Computed values

α-cristobalite SiO2(101) with 4.9 single silanols per nm², etch step (*O)3SiF + COF2(g) → (*O)2SiF2 + *OCOF (COF2 breaking the Si-O back bond), 1.63 nm² cell by HSE06-D3(BJ)//r²SCAN+rVV10 -> calculated thin-slab energy gap before the reaction step, taking surface states into account 7.75 eV, vacuum-aligned HOMO level of the starting slab -9.15 eV, LUMO level of the slab before the etch step (E_vac = 0) -1.40 eV, calculated electronic band gap of the thin slab in the transition structure, with surface states included 7.65 eV, calculated band gap of the thin slab with adsorbed products, including surface states 7.77 eV
Si(100)-(2×1), with one F on each dimer atom, etch step (*Si)2(*SiF)Si• + FNO(g) → (*Si)2(*SiF)SiF + NO(g) (the dangling bond taking F from FNO), 1.18 nm² cell by r²SCAN+rVV10 (remark: its k-points omit Γ, so the gap may be too wide) -> calculated thin-slab energy gap before the reaction step, taking surface states into account 1.09 eV
amorphous Si3N4 with NH2 and NH surface densities of 4.3 and 4.3 nm⁻², etch step (*N)3SiF + HF(g) + H2O(g) → (*N)2SiF2 + *NH + H2O(g) (HF breaking the Si-N back bond, with H2O as the proton's relay), attack on the 1.74 Å bond of the Si with pre-reaction bonds to F (1.61 Å) and N (1.74, 1.74, 1.75 Å), in a cell of 1.16 nm² by HSE06-D3(BJ)//r²SCAN+rVV10 (remark: its edge-sharing tetrahedra may be unusually reactive; one patch of a glass that a learned potential made; one site of one small amorphous model; the surface is metastable, as it has a lower form) -> calculated HOMO–LUMO gap of the thin slab after the step (including surface states, any gaseous product removed) 4.72 eV, highest occupied energy level of the slab relative to vacuum after the reaction step and removal of any gaseous product -5.54 eV, bottom of the slab's unoccupied states relative to vacuum at the end of the step, with any evolved gas removed -0.82 eV